DFT results

* SrCaNi4Sn2 in P-6m2, Ga substituting for Sn, 1 in 8: r2SCAN electronic density of states near the Fermi level (within about 0.4 eV) 0.627 states/eV per atom
* tetragonal CaMg₅Sc₄ in No. 123, Lu-on-Sc substitution (Lu(Sc)) (next to 8 Mg and 6 Sc), substituted fraction x = 1/16: r2SCAN electronic density of states near the Fermi level (within about 0.4 eV) 0.947 states/eV per atom
* cubic Cu₃S₄Sb in No. 215, W-on-Sb substitution (W(Sb)), substituted fraction x = 1/4: LDA electronic density of states near the Fermi level (within about 0.4 eV) 0.303 states/eV per atom
* Fe3CoPd2Ni6 in Pm, neutral Co-on-Pd antisite (next to 4 Fe, 6 Ni and 2 Pd), 24-atom cell: HSE06 (remark: doubtful: the cells may be in different spin or electronic states, so their differences needn't come from the stated change) electronic density of states near the Fermi level (within about 0.4 eV) 0.187 states/eV per atom, spin polarisation in the vicinity of the Fermi level 0.46 %, total magnetic moment per cell 36.18 μB
* TiTaCo3Cu in R3m, W substituting for Ti, 1 in 4: optB86b-vdW electronic density of states near the Fermi level (within about 0.4 eV) 1.327 states/eV per atom
* orthorhombic Co₂Si in No. 62, Sn-on-Co substitution (Sn(Co)) (site 1 of 2), substituted fraction x = 1/16: LDA electronic density of states near the Fermi level (within about 0.4 eV) 0.882 states/eV per atom, total magnetic moment per cell 0.013 μB, largest atomic spin magnetic moment 0.003 μB
* Y2PdGa7 in P4mm, neutral Ga vacancy (site 1 of 5), 30-atom cell: r2SCAN electronic density of states near the Fermi level (within about 0.4 eV) 0.312 states/eV per atom
* trigonal AlMoNTi in No. 164: r2SCAN electronic density of states near the Fermi level (within about 0.4 eV) 0.598 states/eV per atom
* tetragonal B₂Ir₅Mg₂Zn in No. 127, Pd-on-Ir substitution (Pd(Ir)) (14-fold site), substituted fraction x = 1/20: PBEsol electronic density of states near the Fermi level (within about 0.4 eV) 0.361 states/eV per atom
* trigonal Ga₂O₉Sr₃Ta in No. 164, Ge-on-Ga substitution (Ge(Ga)), substituted fraction x = 1/4: PBEsol electronic density of states near the Fermi level (within about 0.4 eV) 0.331 states/eV per atom
* tetragonal CoNi₃ in No. 139: HISS (remark: doubtful: the run may have ended in a false, metastable or unconverged electronic or spin state) electronic density of states near the Fermi level (within about 0.4 eV) 0.271 states/eV per atom, spin polarisation in the vicinity of the Fermi level -30.70 %
* MnCoPtZn in F-43m, neutral Zn vacancy, 32-atom cell: PBEsol electronic density of states near the Fermi level (within about 0.4 eV) 0.890 states/eV per atom, spin polarisation in the vicinity of the Fermi level 22.64 %, total magnetic moment per cell 32.66 μB, largest atomic spin magnetic moment 3.283 μB